DFT (r2SCAN) run on corundum (aluminum oxide), diffusion of Al-site Hf via Al vacancies, path: the lowest for long-range travel within one plane, charge -2 (remark: not checked against measurements) finished: migration barrier Em = 2.54 eV, ΔVm (> 0 if the migration barrier rises under compression) = 4.6 Å³, ∂Em/∂ε_biax in the (001) plane, tensile strain positive = -228 meV/%, minimum strain derivative of the migration barrier over orientations, uniaxial stress along [100] (tensile strain positive) = -172 meV/%, upper limit over orientations of the slope of hopping barrier versus tensile strain, uniaxial loading along [100] = 9 meV/%
HSE06 on r²SCAN geometries run on titanium monocarbide (Fm-3m, #225), Co diffusion by exchange with a vacancy, on the C sublattice, in a pair with one C vacancy (remark: not checked against measurements; a lower path may be missing; a hybrid on so coarse a k-mesh is unreliable in a metal; activation energies built on it missed their lab check) finished: barrier to long-range 3D migration = 2.08 eV
DFT (r2SCAN) run on wurtzite gallium(III) nitride (P63mc, #186), diffusion of interstitial Pd, path: the lowest for long-range travel within one plane, charge +2 (remark: a change of spin could lower the barrier; not checked against measurements) finished: migration barrier Em = 0.63 eV
optB86b-vdW on r²SCAN geometries run on copper dialuminide (I4/mcm, #140), Fe diffusion by exchange with a vacancy, on the Al sublattice, in a pair with one Al vacancy (remark: not checked against measurements; an upper bound; a lower path may be missing; activation energies built on it missed their lab check) finished: migration energy in the (110) plane = 0.75 eV, upper limit on the migration energy for diffusion in all three dimensions = 0.99 eV, maximum saddle-point energy of the dopant-moving jumps, with the lowest dopant–vacancy pair as zero = 0.75 eV
DFT (r2SCAN) run on the Si adatom on Si-terminated C49 TiSi2(021), ideal cut (remark: this method missed its lab check on pure metals' adatoms; another, rearranged cut of this plane is lower; this ideal face wouldn't be stable in equilibrium) finished: migration barrier along [100] = 0.41 eV, hopping barrier along [100] measured from the deepest metastable state on the hop path = 0.05 eV
RPBE run on bcc Mo(211) surface vacancy, unreconstructed surface (remark: the same calculation in r2SCAN missed its lab check on pure metals' adatoms) finished: migration barrier along [-111] = 0.88 eV, overall activation energy of [-111]-direction diffusion (formation and migration combined) = 1.68 eV, diffusion barrier Em perpendicular to [-111] = 1.73 eV, diffusion activation energy EA ⊥ [-111] (formation plus migration) = 2.52 eV
PBEsol on r²SCAN geometries run on nickel monoaluminide (Pm-3m, #221), Co diffusion by exchange with a vacancy, on the Ni sublattice, in a pair with one Ni vacancy (remark: not checked against measurements; an upper bound; activation energies built on it missed their lab check) finished: barrier to long-range 3D migration = 3.09 eV, maximum saddle-point energy of the dopant-moving jumps, with the lowest dopant–vacancy pair as zero = 3.09 eV
RPBE on r²SCAN geometries run on niobium metal (Im-3m, #229), Nb diffusion via vacancies, matrix self-diffusion (remark: not checked against measurements) finished: barrier to long-range 3D migration = 0.54 eV
hybrid DFT (HSE06) run on periclase (magnesia), diffusion of Mg-site Ti via Mg vacancies, path: the lowest for long-range travel, charge 0 (remark: not checked against measurements) finished: migration barrier Em = 3.09 eV, ΔVm (> 0 if the migration barrier rises under compression) = 8.6 Å³, minimum ∂Em/∂ε_biax over orientations, (001) plane, tensile strain positive = -159 meV/%, dE_m/dε for in-plane biaxial strain, (001) plane (ε > 0 in tension, max. over orientations) = -105 meV/%, minimum strain derivative of the migration barrier over orientations, uniaxial stress along [110] (tensile strain positive) = -159 meV/%, upper limit over orientations of the slope of hopping barrier versus tensile strain, uniaxial loading along [110] = 7 meV/%
optB86b-vdW on r²SCAN geometries run on dimolybdenum nitride (I41/amd, #141), Mo diffusion via vacancies, matrix self-diffusion (remark: not checked against measurements; the host's order may not be its lowest; the perfect host can distort, which makes this less sure; a lower path may be missing; activation energies built on it missed their lab check) finished: migration energy along [100] = 2.44 eV, upper limit on the migration energy for diffusion in all three dimensions = 2.46 eV
DFT (r2SCAN) run on the Zr adatom on Al/Zr-terminated L12 Al3Zr(100), ideal cut, lowest-energy termination (remark: this method missed its lab check on pure metals' adatoms; may include the magnetism of the slab's underside; no saddle was resolved above the path's highest minimum; the saddle point is unconfirmed; uses lower magnetic states in which it wasn't relaxed) finished: diffusion barrier Em = 0.48 eV, activation energy for diffusion (formation + migration), stoichiometric crystal at 300 °C = 3.39 eV
DFT (r2SCAN) run on anatase (titania), diffusion of interstitial Ga, path: the lowest for long-range travel, charge +3 (remark: not checked against measurements) finished: migration barrier Em = 0.87 eV, ΔVm (> 0 if the migration barrier rises under compression) = 0.0 Å³, ∂Em/∂ε_biax in the (001) plane, tensile strain positive = 33 meV/%, minimum strain derivative of the migration barrier over orientations, uniaxial stress along [100] (tensile strain positive) = -51 meV/%, upper limit over orientations of the slope of hopping barrier versus tensile strain, uniaxial loading along [100] = 77 meV/%
RPBE run on Al3Hf (I4/mmm, #139), V_Al-V_Hf divacancy, D0_22 structure (remark: the same calculation in r2SCAN missed its lab check on diffusion in compounds) finished: in-plane migration energy Em (⊥ c) = 1.28 eV, sum of defect formation energy and basal-plane migration barrier, stoichiometric crystal at 300 °C = 4.72 eV
RPBE run on Al adatom on Al/Mo-terminated A15 Mo3Al(211), unreconstructed surface, lowest-energy termination (remark: the same calculation in r2SCAN missed its lab check on pure metals' adatoms; this ideal face wouldn't be stable in equilibrium) finished: migration barrier along [01-1] = 1.33 eV, diffusion barrier Em perpendicular to [01-1] = 1.11 eV, migration energy perpendicular to [01-1] referenced to the lowest metastable state on the path = 0.90 eV
DFT (PBEsol) run on α-quartz silicon dioxide (P3221, #154), diffusion of interstitial F, path: the lowest for long-range travel along one line, charge -1 (remark: not checked against measurements) finished: migration barrier Em = 0.21 eV
HSE06 on r²SCAN geometries run on tungsten semicarbide (P-31m, #162), diffusion of interstitial Ti (remark: not checked against measurements; a hybrid on so coarse a k-mesh is unreliable in a metal) finished: barrier to long-range 3D migration = 1.36 eV